Calculated properties

crystal & symmetry & case & method & remark & result \\
\hline
WSi2 & I4/mmm & randomly placed C atoms on Si sites, 12.2 per 100 lattice sites, or 18% of the Si sites & GGA-PBEsol & the lattice partly rebuilt itself on relaxing; a cell changed shape, which a film might not allow; some light atoms bonded to each other & density of states at the Fermi level 0.30 states/(eV atom) \\
GaN & - & Tc at the Ga position, net spin 2 μB at charge +2 and 1 μB at charge +1 & HISS & this method missed its lab check & (+/2+) level relative to the valence band maximum 1.68 eV; (+/2+) level's depth below the conduction band minimum 2.38 eV \\
tetragonal (P42/nmc) HfO2 with Sn on 25% of the cation sites & - & stress-free, one quasi-random Hf24Sn8O64 cell & GGA-PBEsol & the same calculation in r2SCAN+rVV10 missed its lab check; the tetragonal cell is distorted, and is tetragonal only on average & average clamped static dielectric constant 46.8; smallest principal component of the clamped static dielectric tensor 17.1; intermediate principal static dielectric constant at constant strain 52.9; highest principal static relative permittivity at constant strain 70.4 \\
bilayer of WSSe (Se-W-S from the bottom) on WSSe (S-W-Se from the bottom) sliding from AbA BcB to AbA CaC stacking & - & sites lettered from the bottom, anions in capitals & r²SCAN+rVV10 & not checked against measurements & γ_DW (shear, Frenkel-Kontorova) 0.883 eV/nm; γ_DW (tensile, Frenkel-Kontorova) 1.401 eV/nm; tensile DW width (FK model) 7.53 nm \\
AlMe2(OiPr) adsorbed on a free monolayer of h-BN & - & coverage 0.74 per nm², intact & ωB97M-V//r²SCAN+rVV10 & not checked against measurements; counts from the monomer, though the vapour can be largely dimers & E_ads (negative for stable adsorption) -0.75 eV \\
amorphous InGaZnO4 (cooled at 270 K/ps) & - & Ga atom (bonded to 4 O; 2.42 Å from the defect) at interstitial H (charge -1; as a hydroxyl; nearest metals Ga at 2.4 Å, In at 2.5 Å, Zn at 2.5 Å, In at 2.8 Å and In at 2.8 Å) & r²SCAN & not checked against measurements; a learned potential made the glass; metals trap two of the electrons, and in HSE06 such forms are almost never as stable as charge +1; includes a lasting rearrangement of the glass; without the cell's charged background, about 0.2 eV higher per unit of positive charge; with the core hole its sign may differ & initial-state Ga 1s core-level binding energy shift relative to the Ga average in the defect-free film 0.05 eV; initial-state contribution to the Ga 1s binding energy shift, referenced to the same atom with no defect present -0.18 eV \\
La3Ir2 & #148 & r2SCAN structure & r²SCAN + spin-orbit coupling & the structure isn't fully relaxed & Fermi velocity averaged over the Fermi surface 1.94 ×10⁵ m/s \\
Pd_4 cluster on α-Al2O3(0001) hydroxylated with 15.3 bridging OH per nm² & - & lowest form found, unreacted with the surface & HSE06+D3(BJ)//r²SCAN+rVV10 & the same calculation in r2SCAN+rVV10 missed its lab check; a much lower form may have been missed & mean adsorption energy per atom relative to free atoms (positive = exothermic) 1.90 eV; energy required to break up into separate 2- and 2-atom clusters on the surface 3.14 eV \\